At the r2SCAN level, SnPtCd2 (Cmc21) (+1% strain applied along the [001] axis) shows a longest distance from Cd to its first shell of neighbours of 3.578 Å and a mean transverse strain of -0.384 %.
According to r2SCAN+rVV10+SOC, Al6Ag2CoRu (P3m1) (biaxially strained by -2.4% in the (10-10) plane) has a computed band gap of 0.00 eV.
At the HSE06 level, Hf3Ni4 (I4/mmm) shows a volume of 15.4 Å³ per atom.
At the optB88-vdW level, Nb3Si2 (P4/mbm) shows a volume of 16.2 Å³ per atom.